First-principles data

| Formula | Case | Method | Remark | Quadrupole coupling C_Q of ¹⁷O [MHz] |
|---|---|---|---|---|
| a-InGaO (In:Ga = 3:1) | O atom (bonded to 1 In and 2 Ga at 1.83 to 2.09 Å), pristine structure from quench run 7 | r2SCAN with semicore states | such values missed their lab check; a learned potential made the glass | 5.10 |